First-principles data

diffusion of Ge along the (11-21)[1-100] symmetric tilt GB in hcp Ru by RPBE (remark: the same calculation in r2SCAN missed its lab check) => migration energy of the Ge–vacancy pair on Ru sites along [1-100] 1.37 eV, migration energy of the Ge–vacancy pair on Ru sites along [11-2-6] 1.44 eV